DFT results

compound	method	remark	adsorption energy E_ads of the final O adatoms [eV]	average O adsorption energy [eV]
O on Al(111) exposed to 10 L O2 at 450 K	the mean of r2SCAN and BEEF-vdW	a bulk oxide is more stable	-4.86	-4.83
oxygen on a monolayer of Pt on Ir(111), after 1000 L of O2 at 450 K	the mean of r2SCAN and BEEF-vdW	-	-0.64	-0.57
oxygen on Co(0001), after 30 L of O2 at 400 K	the mean of r2SCAN and BEEF-vdW	a bulk oxide is more stable	-2.20	-2.46
oxygen on Ta(110), after 300 L of O2 at 600 K	the mean of r2SCAN and BEEF-vdW	a saddle wasn't confirmed	-3.79	-4.51
oxygen on Nb(110), after 300 L of O2 at 600 K	the mean of r2SCAN and BEEF-vdW	a bulk oxide is more stable	-3.55	-4.30
O on Ir(111) exposed to 100 L O2 at 300 K	r2SCAN (VASP)	-	-1.37	-1.51
O/Rh(111) at -2% strain after exposure to 100 L of O2 at 300 K	the mean of r2SCAN and BEEF-vdW	-	-1.26	-1.66
O on Pd(111) exposed to 1 L O2 at 700 K	the mean of r2SCAN and BEEF-vdW	-	-1.41	-1.42
O on W(110) exposed to 1.35 L O2 at 350 K	BEEF-vdW (VASP)	-	-3.92	-3.97
oxygen on Mo_ML/W(110) exposed to 30 L O2 at 400 K	the mean of r2SCAN and BEEF-vdW	-	-3.26	-3.93
oxygen on Rh_ML/Ir(111) exposed to 100 L O2 at 300 K	the mean of r2SCAN and BEEF-vdW	-	-1.51	-1.74
oxygen on Pd_ML/Pt(111) exposed to 100 L O2 at 300 K	the mean of r2SCAN and BEEF-vdW	a saddle wasn't confirmed	-1.26	-1.25